Calculated properties

Crystal, Space group, Case, Theory, Result
Ag4Cl2IBr, I-4, -, PBEsol, mean atomic volume 28.2 Å³/atom
V4Rh5, -, "(100) slab, parent-cubic {110} orientation, thickness of about 8 Å, with replacement of the outermost rhodium by iridium", HSE12, average DOS within approximately ±0.2 eV of the Fermi level 0.589 states/eV per atom
Cs3F2Cl, P-3m1, "(11-20) slab, 11.0 Å thick", optB88-vdW, calculated direct band gap 3.765 eV
Ba3SnN, P63/mmc, "(11-20) slab, 15.1 Å thick", r2SCAN, workfunction 2.24 eV